PBE gives CuGaW2O8 (space group P2) (-3% biaxial strain in the (001) plane) an energy difference ΔE with respect to the unstrained lattice of 16.82 meV per atom and a mean in-plane stress σ∥ (positive = tensile) of -8.241 GPa. rVV10 gives WZrSTe3 (space group P3m1, no. 156) an enthalpy of formation of -0.42 eV per atom. PBEsol gives ZnHgSeTe (space group R3m, no. 160) ((10-10) in-plane biaxial strain of -4.5%) an energy difference ΔE with respect to the unstrained lattice of 26.66 meV per atom and a mean in-plane stress σ∥ (positive = tensile) of -3.190 GPa. PET-OMat-S (machine-learned potential) predicts that MgMnC2O6 (space group R-3, no. 148) has a mean atomic volume of 10.2 Å³/atom. PBEsol gives ordered Si3.5Ge1.5C2 (space group Imm2, no. 44) ((001) in-plane biaxial strain of -1.5%) an a of 3.240 Å, a unit-cell edge length b of 23.61 Å, a cell parameter along the c axis of 5.052 Å, a ρ of 3.975 g/cc, an average distance from each atom to its closest neighbor of 2.006 Å and a minimum first-shell coordination distance d_min of Ge of 2.297 Å. LDA predicts that Mo3TiSe8 (space group Pmm2) has an enthalpy of formation of -0.79 eV per atom. r2SCAN gives Hf4WSi5 (space group R-3m, no. 166) (at 3 GPa) a mean atomic volume of 17.9 Å³/atom. PET-OMat-S (machine-learned potential) gives Rh2Co3Cu3Al8 (space group Pmm2) (+1.12% shear strain between [100] and [010]) an energy difference ΔE with respect to the unstrained lattice of 0.540 meV per atom and a shearing stress (τ) of 1.203 GPa. MACE-MPA-0 (machine-learned potential) gives In2GeSiO7 (space group Cm) (-1.5% biaxial strain in the (100) plane) a lowest q = 0 optical phonon frequency ν_opt (minus sign if imaginary) of 93.77 1/cm. PBEsol gives MnGa4 (space group Im-3m, no. 229) ((001) in-plane biaxial strain of +3.6%) (remark: doubtful) an energy difference ΔE with respect to the unstrained lattice of 25.07 meV per atom. PBEsol gives Fe4WTeO12 (space group Cmmm, no. 65) (with the lattice vectors of Fe4TeSeO12) a density of states N(E) averaged over approximately EF ± 0.4 eV of 0.471 states/eV per atom, a near-EF spin polarization of -56.30 % and a largest local magnetic moment (spin contribution) of 0.925 μ_B. PBE predicts that Si5Ge7 (space group P3, no. 143) has a ρ of 4.046 g/cc, an average distance from each atom to its closest neighbor of 2.407 Å, an a of 6.857 Å, a cell parameter along the c axis of 6.540 Å and a mean bond length between the Si site and its 4 nearest neighbours of 2.414 Å. LDA predicts that TaMoC2 (space group R-3m, no. 166) has an enthalpy of formation of -0.31 eV per atom. PBEsol gives CdFeO2 (space group P4/mmm, no. 123) a polycrystalline longitudinal sound velocity of 5.542 km/s, a vt (polycrystal) of 2.428 km/s and a Debye temperature from elastic wave velocities of 360.8 K. PBEsol predicts that In2GaAlSb4 (space group Pm, no. 6) has a lowest q = 0 optical phonon frequency ν_opt (minus sign if imaginary) of 35.47 1/cm. PBE+D3(BJ) gives 2H-WSe2 (space group P63/mmc, no. 194) (biaxially strained by +4.5% in the (0001) plane, cell otherwise fixed) a lowest q = 0 optical phonon frequency ν_opt (minus sign if imaginary) of 21.84 1/cm. PBE gives Cu5Sn3 (space group P-6m2, no. 187) (with the lattice vectors of Cu5Co3) an average distance from each atom to its closest neighbor of 2.324 Å and an average Sn-site bond length (first coordination sphere) of 2.576 Å. PBE+D3(BJ) predicts that ordered Mg0.8Cd0.2S (space group R3m, no. 160) has an enthalpy of formation of -1.35 eV per atom. LAK gives HfWO4 (space group P21, no. 4) (remark: doubtful: it includes the strain energy of another functional's geometry) an enthalpy of formation of -2.81 eV per atom. MACE-MPA-0 (machine-learned potential) gives Co3RuGeSi3 (space group R3) (remark: without LO-TO splitting) a highest Γ-point phonon frequency of 393 1/cm. SCAN gives Mo2CB (space group R-3m, no. 166) a density of states N(E) averaged over approximately EF ± 0.2 eV of 0.371 states/eV per atom and a Fermi velocity averaged over the Fermi surface of 4.149 10⁵ m/s. r²SCAN+rVV10 predicts that PtCo3Si4 (space group R3, no. 146) has a density of states N(E) averaged over approximately EF ± 0.2 eV of 0.424 states/eV per atom. r2SCAN gives rock-salt TiN a density of states N(E) averaged over approximately EF ± 0.2 eV of 0.412 states/eV per atom and a Fermi velocity averaged over the Fermi surface of 7.244 10⁵ m/s. PBE gives CuZnAlSb2 (space group Pmmm) an enthalpy of formation of 0.21 eV per atom.